Computed values

compound & space group & system & theory & remark & result \\
\hline
Co2Pd3Ni4 & C2/m & (001) surface, 5.5 Å film & r2SCAN & - & DOS near E_F (about ±0.2 eV) 0.866 states/eV per atom; DOS spin polarization near E_F -68.67 %; largest on-site spin moment 2.273 μ_B \\
PtPd14Bi & Amm2 & neutral Pd vacancy (site 6 of 7), 32-atom cell & r2SCAN & - & DOS near E_F (about ±0.4 eV) 1.440 states/eV per atom \\
Ba₂GaAsP & Pmmn & neutral antisite gallium on the arsenic sublattice, 30-atom supercell & SCAN+rVV10 & - & DOS near E_F (about ±0.4 eV) 0.356 states/eV per atom \\
(1 0 0) YFe₄Si₂ surface & P4₂/mnm & 10.5 Å slab & MS-B86bl & - & calculated band gap 0.0 eV \\
Sc5RuAl4 & P4/mmm & (110) surface, 7.0 Å film & PBEsol & - & DOS near E_F (about ±0.2 eV) 0.921 states/eV per atom \\
Ga₃Se₂S & P3m1 & arsenic replacing selenium (site 4 of 4), 1/12 substitution & HSE06+D3(BJ) & doubtful: a missing or small moment may come from starting with too little spin, or none & calculated largest spacing between adjacent energy levels near the Fermi level 1.155 eV; calculated gap between the highest occupied and lowest unoccupied levels 0.000 eV \\
MoWNi6Ga4 & I4/mmm & - & PBEsol & - & average volume per atom 12 A^3/atom \\
(101̄0) LaIr surface & P6₃/mmc & 3.8 Å slab & vdW-DF-cx & - & calculated band gap 0.0 eV \\
(101̄0) YCu₃Ga₂ surface & P6₃/mmc & 7.1 Å slab & HSE06 & - & work function 4.1 eV \\
VS₂ & Cmce & freestanding sheet, 1 ML & PBEsol+DMFT & - & calculated band gap 0.0 eV \\
SnSi₄C & Imm2 & neutral tin vacancy, 30-atom supercell & r2SCAN & doubtful: the result may have an error that comes from the set-up or the analysis & average outward displacement of the defect's nearest neighbors 0.327 Å \\
RbFe2Te3 & Cmcm & - & HSE06 & - & largest on-site spin moment 3.231 μ_B \\
W₂Ta₅Mo & P4/mmm & - & r2SCAN & - & D_calc 16.62 g/cc; mean nearest-neighbor separation 2.802 Å; average nearest-neighbor distance around Mo (CN = 8) 2.794 Å; average nearest-neighbor distance around Ta (CN = 8) 2.814 Å \\
W2PdPt5 & C222 & - & PBEsol & - & formation energy from the elements -0.3 eV per atom \\
LaScGeO5 & C2/c & - & HISS+SOC & - & calculated largest spacing between adjacent energy levels near the Fermi level 6.795 eV; calculated gap between the highest occupied and lowest unoccupied levels 6.795 eV \\
La6ZrO12 & R-3 & neutral La interstitial, 38-atom cell, from the pure elements & HSE06 & doubtful: it includes the strain energy of another functional's geometry & formation energy E_f -10.2 eV \\
(0 1 0) Zr₂Ti₂C₃ surface & C2/m & 6.5 Å slab & r2SCAN & - & work function 3.1 eV \\
SnGe2 & Imma & (110) surface, 6.0 Å film, hydrogen-capped & vdW-DF3-opt2 & - & ionization potential 5.2 eV \\
EuCdSn & P6₃mc & - & v2-sregTM & - & DOS spin polarization near E_F 95.17 %; largest on-site spin moment 6.535 μ_B \\
(112̄0) ordered GaP₀.₅Sb₀.₅ surface & P3m1 & 4.1 Å slab & r²SCAN+rVV10 & - & ionization potential 5.6 eV \\
Sc₃As₂ & Pnma & neutral arsenic vacancy (7-fold site), 40-site supercell, μ_As at the As-rich limit & LDA & doubtful: it includes the strain energy of another functional's geometry & formation energy E_f 4.5 eV \\
orthorhombic Cu₂MnGeSe₄ & - & neutral germanium vacancy, 32-atom supercell & PBEsol & - & DOS near E_F (about ±0.4 eV) 0.383 states/eV per atom; DOS spin polarization near E_F 61.15 %; total spin moment m_s of the cell 16 μ_B; largest on-site spin moment 3.823 μ_B \\
(112̄0) Si₄CGe₃ surface & P3m1 & 7.4 Å slab & PBEsol & - & ionization potential 4.8 eV \\
Sr4Ni4SbAs3N2 & P1 & - & r²SCAN+rVV10 & - & calculated band gap 0.0 eV \\